crystal; case; functional; remark; initial-state chemical shift of the Ga 1s binding energy from its mean in the defect-free film [eV]; Ga 1s BE shift (initial state only, same atom, defective minus pristine) [eV]
amorphous Ga2O3; "Ga atom (bonded to 5 O; 3.31 Å from the defect) at an O vacancy (charge +2; the missing O was bonded to 3 Ga; nearest metals Ga at 1.4 Å, Ga at 2.0 Å, Ga at 2.3 Å, Ga at 2.7 Å and Ga at 3.3 Å)"; DFT (r2SCAN); "not checked against measurements; a learned potential made the glass; without the cell's charged background, about 0.2 eV higher per unit of positive charge; with the core hole its sign may differ"; -0.16; -0.32
amorphous InGaZnO4 (cooled at 3 K/ps); "Ga atom (bonded to 4 O; 3.88 Å from the defect) at an O vacancy with one H 2.3 Å away (charge -1; as H on metal; the missing O was bonded to 2 In and 1 Ga; the metals nearest to the vacant site are Ga at 1.4 Å, In at 1.8 Å, In at 2.2 Å, Ga at 3.3 Å and Zn at 3.5 Å)"; DFT (r2SCAN); "not checked against measurements; a learned potential made the glass; metals trap two of the electrons, and in HSE06 such forms are almost never as stable as charge +1; without the cell's charged background, about 0.2 eV higher per unit of positive charge; with the core hole its sign may differ"; -0.28; -0.04
amorphous In-Ga oxide (In:Ga = 1:1); "Ga atom (bonded to 4 O; to 5 O without the defect; 2.18 Å from the defect) at an O vacancy (charge +2; the missing O was bonded to 3 Ga; nearest metals Ga at 2.2 Å, Ga at 2.2 Å, Ga at 2.8 Å, Ga at 2.9 Å and Ga at 3.5 Å)"; DFT (r2SCAN); "not checked against measurements; a learned potential made the glass; without the cell's charged background, about 0.2 eV higher per unit of positive charge; with the core hole its sign may differ"; 0.59; 0.32
amorphous Ga-Zn oxide (Ga:Zn = 2:1); "Ga atom (with a share of the trapped electrons; neighbours O at 1.87, 1.89 and 1.94 Å; nearest metal Ga at 2.43 Å; 1.31 Å from the defect) at an O vacancy (charge 0; the missing O was bonded to 3 Ga; nearest metals Ga at 1.3 Å, Ga at 1.8 Å, Ga at 2.9 Å, Zn at 3.4 Å and Ga at 3.5 Å)"; DFT (r2SCAN); "not checked against measurements; a learned potential made the glass; includes a lasting rearrangement of the glass; with the core hole its sign may differ"; -0.15; -0.28
amorphous indium gallium zinc oxide with an atomic ratio of In:Ga:Zn = 3:2:1; "Ga atom (bonded to 4 O; 2.46 Å from the defect) at interstitial H (charge -1; as H on metal; nearest metals In at 1.8 Å, Ga at 2.5 Å, Zn at 2.7 Å, In at 3.0 Å and Ga at 3.1 Å)"; DFT (r2SCAN); "not checked against measurements; a learned potential made the glass; usually not the lowest form at this charge; without the cell's charged background, about 0.2 eV higher per unit of positive charge; with the core hole its sign may differ"; -0.32; -0.12
amorphous gallium-zinc oxide (1:2 Ga:Zn); "Ga atom (bonded to 4 O; 2.63 Å from the defect) at an O vacancy holding two H (charge +2; as one H on metal and a hydroxyl; the missing O was bonded to 4 Zn; nearest metals Zn at 1.8 Å, Zn at 1.9 Å, Zn at 2.1 Å, Zn at 2.4 Å and Zn at 3.4 Å)"; DFT (r2SCAN); "not checked against measurements; a learned potential made the glass; without the cell's charged background, about 0.2 eV higher per unit of positive charge; with the core hole its sign may differ"; 0.10; -0.01
amorphous Ga-Zn oxide (Ga:Zn = 1:5); "Ga atom (bonded to 4 O; 3.33 Å from the defect) at interstitial H (charge -1; as a hydroxyl; nearest metals Zn at 2.3 Å, Zn at 2.4 Å, Zn at 2.5 Å, Ga at 2.5 Å and Zn at 2.7 Å)"; DFT (r2SCAN); "not checked against measurements; a learned potential made the glass; metals trap two of the electrons, and in HSE06 such forms are almost never as stable as charge +1; includes a lasting rearrangement of the glass; without the cell's charged background, about 0.2 eV higher per unit of positive charge; with the core hole its sign may differ"; 0.10; -0.14
amorphous indium gallium zinc oxide with an atomic ratio of In:Ga:Zn = 1:4:1; "Ga atom (bonded to 4 O; 3.38 Å from the defect) at an O vacancy holding one H (charge +1; as H on metal; the missing O was bonded to 1 In and 2 Ga; nearest metals Ga at 2.1 Å, In at 2.5 Å, Ga at 2.6 Å, Ga at 3.2 Å and Ga at 3.4 Å)"; DFT (r2SCAN); "not checked against measurements; a learned potential made the glass; without the cell's charged background, about 0.2 eV higher per unit of positive charge; with the core hole its sign may differ"; -0.39; 0.13
amorphous gallium-zinc oxide (5:1 Ga:Zn); "Ga atom (bonded to 4 O; 3.75 Å from the defect) at an O vacancy holding two H (charge +2; as one H on metal and a hydroxyl; the missing O was bonded to 3 Ga; nearest metals Ga at 1.8 Å, Ga at 1.8 Å, Ga at 2.5 Å, Ga at 3.3 Å and Ga at 3.4 Å)"; DFT (r2SCAN); "not checked against measurements; a learned potential made the glass; without the cell's charged background, about 0.2 eV higher per unit of positive charge; with the core hole its sign may differ"; -0.28; 0.03
amorphous In-Ga-Zn oxide (In:Ga:Zn = 1:3:2); "Ga atom (bonded to 5 O; 2.36 Å from the defect) at an O vacancy holding one H (charge +1; as H on metal; the missing O was bonded to 1 Ga and 3 Zn; nearest metals Zn at 1.9 Å, Zn at 1.9 Å, Ga at 2.4 Å, Zn at 3.0 Å and Ga at 3.4 Å)"; DFT (r2SCAN); "not checked against measurements; a learned potential made the glass; without the cell's charged background, about 0.2 eV higher per unit of positive charge; with the core hole its sign may differ"; 0.08; 0.30
amorphous indium gallium zinc oxide with an atomic ratio of In:Ga:Zn = 2:3:1; "Ga atom (bonded to 5 O; 3.79 Å from the defect) at an O vacancy holding one H (charge -1; as H on metal; the missing O was bonded to 1 In, 2 Ga and 1 Zn; nearest metals In at 1.6 Å, Ga at 2.0 Å, Ga at 2.1 Å, Zn at 2.7 Å and Ga at 3.5 Å)"; DFT (r2SCAN); "not checked against measurements; a learned potential made the glass; it may ionize in a larger cell; metals trap two of the electrons, and in HSE06 such forms are almost never as stable as charge +1; without the cell's charged background, about 0.2 eV higher per unit of positive charge; with the core hole its sign may differ"; -0.46; 0.06
amorphous Ga-Zn oxide (Ga:Zn = 1:1); "Ga atom (bonded to 4 O; 3.48 Å from the defect) at an O vacancy holding one H (charge -1; as H on metal; the missing O was bonded to 2 Ga and 1 Zn; nearest metals Ga at 1.4 Å, Ga at 2.0 Å, Zn at 2.0 Å, Ga at 3.3 Å and Ga at 3.5 Å)"; DFT (r2SCAN); "not checked against measurements; a learned potential made the glass; metals trap two of the electrons; includes a lasting rearrangement of the glass; without the cell's charged background, about 0.2 eV higher per unit of positive charge; with the core hole its sign may differ"; 0.60; -0.03
amorphous indium gallium zinc oxide with an atomic ratio of In:Ga:Zn = 1:2:1; "Ga atom (bonded to 4 O; 3.55 Å from the defect) at interstitial H (charge -1; as H on metal; nearest metals Zn at 1.6 Å, Ga at 1.8 Å, Ga at 2.6 Å, Ga at 3.2 Å and In at 3.2 Å)"; DFT (r2SCAN); "not checked against measurements; a learned potential made the glass; usually not the lowest form at this charge; includes a lasting rearrangement of the glass; without the cell's charged background, about 0.2 eV higher per unit of positive charge; with the core hole its sign may differ"; -0.07; -0.32
amorphous indium-gallium oxide (1:2 In:Ga); "Ga atom (bonded to 5 O; 3.64 Å from the defect) at an O vacancy holding one H (charge +1; as H on metal; the missing O was bonded to 3 Ga; nearest metals Ga at 1.9 Å, Ga at 1.9 Å, Ga at 2.6 Å, In at 3.2 Å and Ga at 3.3 Å)"; DFT (r2SCAN); "not checked against measurements; a learned potential made the glass; without the cell's charged background, about 0.2 eV higher per unit of positive charge; with the core hole its sign may differ"; 0.15; -0.11
amorphous indium-gallium oxide (1:5 In:Ga); "Ga atom (bonded to 5 O; 2.68 Å from the defect) at interstitial H (charge -1; as a hydroxyl; nearest metals Ga at 2.2 Å, Ga at 2.3 Å, Ga at 2.3 Å, Ga at 2.6 Å and Ga at 2.7 Å)"; DFT (r2SCAN); "not checked against measurements; a learned potential made the glass; metals trap two of the electrons, and in HSE06 such forms are almost never as stable as charge +1; includes a lasting rearrangement of the glass; without the cell's charged background, about 0.2 eV higher per unit of positive charge; with the core hole its sign may differ"; -0.36; -0.14
amorphous indium gallium zinc oxide with an atomic ratio of In:Ga:Zn = 4:1:1; "Ga atom (bonded to 4 O; 2.81 Å from the defect) at interstitial H (charge +1; as a hydroxyl; nearest metals In at 2.4 Å, In at 2.6 Å, In at 2.7 Å, Ga at 2.8 Å and Ga at 2.8 Å)"; DFT (r2SCAN); "not checked against measurements; a learned potential made the glass; includes a lasting rearrangement of the glass; without the cell's charged background, about 0.2 eV higher per unit of positive charge; with the core hole its sign may differ"; -0.01; -0.09
amorphous indium-gallium oxide (2:1 In:Ga); "Ga atom (bonded to 5 O; 2.99 Å from the defect) at interstitial H (charge +1; as a hydroxyl; nearest metals In at 2.6 Å, In at 2.6 Å, In at 2.8 Å, Ga at 2.8 Å and Ga at 3.0 Å)"; DFT (r2SCAN); "not checked against measurements; a learned potential made the glass; without the cell's charged background, about 0.2 eV higher per unit of positive charge; with the core hole its sign may differ"; 0.18; 0.10
amorphous In-Ga-Zn oxide (In:Ga:Zn = 5:1:3); "Ga atom (bonded to 5 O; to 4 O without the defect; 3.44 Å from the defect) at an O vacancy (charge +2; the missing O was bonded to 2 In and 2 Zn; nearest metals Zn at 1.8 Å, Zn at 2.0 Å, In at 2.4 Å, In at 2.4 Å and Ga at 3.1 Å)"; DFT (r2SCAN); "not checked against measurements; a learned potential made the glass; includes a lasting rearrangement of the glass; without the cell's charged background, about 0.2 eV higher per unit of positive charge; with the core hole its sign may differ"; -0.10; -0.30
amorphous In-Ga oxide (In:Ga = 3:1); "Ga atom (bonded to 5 O; to 4 O without the defect; 3.67 Å from the defect) at an O vacancy (charge +2; the missing O was bonded to 2 In and 2 Ga; nearest metals Ga at 2.3 Å, In at 2.3 Å, Ga at 2.4 Å, In at 2.6 Å and Ga at 3.4 Å)"; DFT (r2SCAN); "not checked against measurements; a learned potential made the glass; includes a lasting rearrangement of the glass; without the cell's charged background, about 0.2 eV higher per unit of positive charge; with the core hole its sign may differ"; 0.47; 0.54